formula  symmetry  case  theory  remark  result
2H-AlN  -  defect pair of an Al vacancy and a Sc-on-Al substitution (V(Al)–Sc(Al)), overall spin moment 2 μB when the defect charge is +1, 3 μB when it is 0, metastable arrangement when it is 0  HISS + one-dimensional multiphonon theory with HSE06 coupling  the spin is unsure; may be a broken-symmetry spin state; the pair isn't bound at some charges; the carrier changes its orbital on the way; such values missed their lab check badly, and real capture can be far faster  hole capture cross-section σ_p at room temperature via direct multiphonon emission, defect charge q = 0 before capture 6.5e-17 cm²
monoclinic HfO2  -  defect pair of a Ti-on-Hf substitution and a Mg-on-Hf substitution (Ti(Hf)–Mg(Hf)), spin-polarized, total moment 1 μB at charge state -1 and 0 μB at charge state -2  HSE06 + one-dimensional multiphonon theory  one charge is never the lowest (negative U); the host also self-traps holes; from an extrapolated curve; near or past the s-wave limit, so it only shows fast capture; such values missed their lab check badly, and real capture can be far faster  hole capture cross-section σ_p at room temperature via direct multiphonon emission, defect charge q = -2 before capture 3.1e-12 cm²; hole capture cross-section σ_p at 150 K via direct multiphonon emission, defect charge q = -2 before capture 7.1e-12 cm²; hole capture cross-section σ_p at 450 K via direct multiphonon emission, defect charge q = -2 before capture 1.8e-12 cm²; hole capture coefficient C_p at room temperature by direct multiphonon capture, initial charge state -2 2e-05 cm³/s; activation energy of the hole capture cross section near 300 K for charge state -2 -0.03 eV
4H-SiC  P63mc  defect pair of a Si vacancy and a Sc-on-Si substitution (V(Si)–Sc(Si)), Si_k–Si_k site pair, M(q = 0) = 1 μ_B, M(q = -1) = 2 μ_B  r2SCAN + one-dimensional multiphonon theory with HSE06 coupling  the same atoms are lower as another defect; the spin is unsure; may be a broken-symmetry spin state; from an extrapolated curve; other routes probably dominate; such values missed their lab check badly, and real capture can be far faster  hole capture cross-section σ_p at room temperature via direct multiphonon emission, defect charge q = -1 before capture 2.6e-14 cm²
diamond cubic Si  -  defect pair of the N interstitial and a substitutional Ge impurity (N(i)–Ge(Si)), overall spin moment 1 μB when the defect charge is 0, 0 μB when it is -1, metastable arrangement when it is -1  HSE06 + one-dimensional multiphonon theory  such values missed their lab check badly, and real capture can be far faster  direct non-radiative multiphonon capture cross-section for electrons at room temperature, defect initially in charge state 0 3.8e-14 cm²; direct non-radiative multiphonon capture cross-section for electrons at 150 K, defect initially in charge state 0 5.9e-14 cm²; direct non-radiative multiphonon capture cross-section for electrons at 450 K, defect initially in charge state 0 2.8e-14 cm²; electron trapping coefficient at room temperature via direct multiphonon emission, trap charge state 0 prior to capture 8e-07 cm³/s; E_a of the electron capture cross section around 300 K, defect initially in charge state 0 -0.02 eV
Hf1 O4 Zr1  Pc  Sc-on-Hf substitution (Sc(Hf)), spin-polarized, total moment 1 μB at charge state 0 and 0 μB at charge state -1  HISS + one-dimensional multiphonon theory with HSE06 coupling  the same atoms are lower as another defect; the host also self-traps holes; near or past the s-wave limit, so it only shows fast capture; such values missed their lab check badly, and real capture can be far faster  hole capture cross-section σ_p at room temperature via direct multiphonon emission, defect charge q = -1 before capture 4.6e-13 cm²
cubic GaAs  -  Pd-on-Ga substitution (Pd(Ga)), spin-polarized, total moment 2 μB at charge state -1 and 1 μB at charge state -2  HISS + one-dimensional multiphonon theory with HSE06 coupling  the spin is unsure; from an extrapolated curve; such values missed their lab check badly, and real capture can be far faster  direct non-radiative multiphonon capture cross-section for electrons at room temperature, defect initially in charge state -1 2.2e-19 cm²
wurtzite GaN  P63mc  B on Ga's site next to Li on Ga's site, net spin 1 μB at charge +1 and 0 μB at charge 0, in a metastable form at charge 0  HISS + one-dimensional multiphonon theory with HSE06 coupling  the same atoms are lower as another defect; other routes probably dominate; such values missed their lab check badly, and real capture can be far faster  direct non-radiative multiphonon capture cross-section for electrons at room temperature, defect initially in charge state +1 1.4e-18 cm²
cubic In2O3  -  defect pair of an In vacancy and a Zn-on-In substitution (V(In)–Zn(In)), 6-fold O-coordinated In site (mean distance 2.18 Å) and 6-fold O-coordinated In site (mean distance 2.19 Å), total magnetic moment 4 μB for q = +2 and 3 μB for q = +1  HISS + one-dimensional multiphonon theory with HSE06 coupling  the same atoms are lower as another defect; the spin is unsure; the host also self-traps holes; other routes probably dominate; the repulsion is overstated; such values missed their lab check badly, and real capture can be far faster  hole capture cross-section σ_p at room temperature via direct multiphonon emission, defect charge q = +1 before capture 1.7e-21 cm²
Ga1 In1 O4 Zn1  P2/m  defect pair of a W-on-In substitution and a F-on-O substitution (W(In)–F(O)), ordered cation sublattice, In site [6 O, avg. 2.19 Å] and O site [1 Ga + 3 In, avg. 2.15 Å], net moment 1 μB (charge +3) and 2 μB (charge +2)  r2SCAN + one-dimensional multiphonon theory with HSE06 coupling  the pair isn't bound at some charges; from an extrapolated curve; other routes probably dominate; such values missed their lab check badly, and real capture can be far faster  direct non-radiative multiphonon capture cross-section for electrons at room temperature, defect initially in charge state +3 7.1e-18 cm²
rutile SnO2  P42/mnm  N on O's site, net spin 1 μB at charge 0 and 0 μB at charge -1  r2SCAN + one-dimensional multiphonon theory with HSE06 coupling  from an extrapolated curve; other routes probably dominate; such values missed their lab check badly, and real capture can be far faster  hole capture cross-section σ_p at room temperature via direct multiphonon emission, defect charge q = -1 before capture 5.3e-15 cm²